Calculated properties

When tantalum metal in Fm-3m, no. 225 is calculated with PBEsol, the D(E_F) is 1.173 states/eV per atom and the mean magnitude of the group velocity on the Fermi surface is 5.903 10⁵ m/s.